Task: estimate the PBEsol result for the (101) surface plane of tetragonal HfTa₅Mo₄ (P4/mmm) (film 6.3 angstroms in thickness).
Answer: density of states within about 0.2 eV of the Fermi energy 1.175 states/eV per atom

Q: What does PBEsol give for iron replacing cobalt (FeCo) (site 5 of 5) in hexagonal RuIr₂Co₉ (P6̄m2) (Fe doping level: 2.78%)?
A: The density of states within about 0.4 eV of the Fermi energy is 1.157 states/eV per atom, the electron spin polarization in an energy window around EF is -14.01 %, the total spin magnetic moment of the cell is 56.95 Bohr magnetons and the largest local magnetic moment (spin contribution) is 2.102 Bohr magnetons.

Task: estimate the WC result for the (100) surface plane of tetragonal BaIr₂GaSn (P4/nmm) (film 4.4 angstroms in thickness) (remark: doubtful: it includes the strain energy of another functional's geometry).
Answer: surface energy σ 0.9 J/m2

Q: What does LDA give for the (101̄0) surface plane of rhombohedral NaN₃ (R3̄m) (film 5.3 angstroms in thickness)?
A: The E_vac − E_VBM is 4.5 eV.

Q: What does HSE06 give for manganese replacing silicon (MnSi) in beta-ZrSi (1 out of 12)?
A: The density of states within about 0.4 eV of the Fermi energy is 0.295 states/eV per atom, the electron spin polarization in an energy window around EF is 4.33 %, the total spin magnetic moment of the cell is 4.351 Bohr magnetons and the largest local magnetic moment (spin contribution) is 4.014 Bohr magnetons.

Q: What does vdW-DF3-opt1 give for gallium replacing germanium (GaGe) in tetragonal MgGeAs₂ (I4̄2d) (1 out of 8)?
A: The calculated maximum gap around the Fermi energy is 0.599 eV and the calculated gap between the highest occupied and lowest unoccupied levels is 0.000 eV.

Task: estimate the LDA result for trigonal BaCu₂GeSe₄ (P3₁21) (remark: doubtful: it includes the strain energy of another functional's geometry).
Answer: formation energy -0.7 eV atom⁻¹

Q: What does r2SCAN give for the (101̄0) surface plane of trigonal Y₃Pd₂Zn (P3̄m1) (film 4.3 angstroms in thickness)?
A: The density of states within about 0.2 eV of the Fermi energy is 0.807 states/eV per atom.